## OsSi (space group Pm-3m), (100) surface
LDA results
surface energy γ: 2.35 J m⁻²

## 8H-SiC (space group P63mc), (21-30) surface
r2SCAN+rVV10 results
surface energy γ: 3.64 J m⁻²
observed: SiC (phase not stated): mean surface energy = 2.8 J/m² (ceramic)

## strontium vanadium oxide (SrV2O5) (space group Pmmn), (111) face
r²SCAN results
surface energy γ: 0.84 J m⁻²

## rubidium platinum carbide (Rb2PtC2) (space group P-3m1), (11-20) face
r2SCAN+rVV10 results
surface energy γ: 0.46 J m⁻²

## ScTi2N3 (space group Immm), (103) surface
r²SCAN results
surface energy γ: 1.45 J m⁻²

## molybdenum cobalt boride (MoCoB) (space group Pnma), (101) face, non-spin-polarized
r²SCAN results
surface energy γ: 3.80 J m⁻²

## scandium disilicate (space group P2_1/c), (10-2) face
r²SCAN results
surface energy γ: 0.94 J m⁻²

## Ti2SnO6 (space group Pnnm), (210) surface
r²SCAN results
surface energy γ: 1.16 J m⁻²

## ZrPd2Si2 (space group I4/mmm), (112) surface
r²SCAN results
surface energy γ: 1.58 J m⁻²

## ordered In0.0625Ga1.9375O3 (space group P1), (01-2) face
r²SCAN results
surface energy γ: 1.36 J m⁻²

## Sr4GeAs4 (space group P-43n), (210) surface
r2SCAN+rVV10 results
remark: may be polar
surface energy γ: 0.84 J m⁻²

## FeCo2 (space group I4/mmm), (101) surface
r²SCAN results
surface energy γ: 2.91 J m⁻²

## Hg2InBi5 intermetallic (space group Cm), (100) face
r2SCAN+rVV10 results
surface energy γ: 0.48 J m⁻²

## Zn12ZrGe5O24 (space group P1), (10-2) face
r²SCAN results
surface energy γ: 1.12 J m⁻²

## La2Ni3Ir intermetallic (space group R-3m), (01-15) face, non-spin-polarized
r²SCAN results
surface energy γ: 1.25 J m⁻²

## TiRh2Cu intermetallic (space group P4/mmm), (111) face
r2SCAN+rVV10 results
surface energy γ: 2.52 J m⁻²